Computed values

At the M06-SX level, Cs2SnBrCl3I2 in Fmm2 shows a direction-averaged hole mass m_h (harmonic mean) of 1.051 m_e.
At the DFT (LDA) level, SrCa₂O₃ in P3̄m1 shows a direction-averaged hole mass m_h (harmonic mean) of 0.821 m_e, a Voigt–Reuss–Hill shear modulus of 78.23 GPa, a polycrystalline Young's modulus (Hill) of 192.3 GPa, an elastic stiffness coefficient c11 of 216.0 GPa and an elastic stiffness coefficient c12 of 66.11 GPa.
At the DFT-PBEsol level, FrNa₂LiCu₂P₂ in C2/m shows a direction-averaged hole mass m_h (harmonic mean) of 0.450 m_e.
At the DFT-PBEsol level, Sc₂InN₃ in I4/mmm (remark: doubtful: two programs disagree under PBEsol) shows a direction-averaged hole mass m_h (harmonic mean) of 0.475 m_e.
At the r2SCAN+D3(BJ)-ATM level, W2Se3Te in P2/m shows a direction-averaged hole mass m_h (harmonic mean) of 0.984 m_e.
According to rVV10, SnHgSe₂ in R3m has a direction-averaged hole mass m_h (harmonic mean) of 0.532 m_e, a Voigt–Reuss–Hill shear modulus of 8.53 GPa, a polycrystalline Young's modulus (Hill) of 22.59 GPa, an elastic stiffness coefficient c11 of 36.60 GPa and an elastic stiffness coefficient c12 of 17.37 GPa.
At the rev-vdW-DF2 level, γ-PdCl₂ shows a direction-averaged hole mass m_h (harmonic mean) of 1.675 m_e.
According to r2SCAN+D3(BJ), a free-standing 2D crystal of InGaS₂ in P6₃mc (2 layers) (remark: doubtful) has a direction-averaged hole mass m_h (harmonic mean) of 4.140 m_e.
At the DFT-PBEsol level, Au2ZnSiSe4 in Pmn21 (remark: doubtful) shows a direction-averaged hole mass m_h (harmonic mean) of 0.600 m_e.
According to mBEEF, MgBeSn₂P₄ in I4̄ has a direction-averaged hole mass m_h (harmonic mean) of 0.297 m_e.
According to DFT-PBEsol, Mg2CdS2Se in Cmc21 has a direction-averaged hole mass m_h (harmonic mean) of 0.666 m_e, a Voigt–Reuss–Hill shear modulus of 16.49 GPa, a polycrystalline Young's modulus (Hill) of 45.00 GPa, a Poisson's ratio (Voigt–Reuss–Hill average) of 0.364 and a v_L (polycrystal) of 4.723 km/s.
According to DFT-r2SCAN, Ge2HfTiO6 in R3m has a direction-averaged hole mass m_h (harmonic mean) of 1.630 m_e.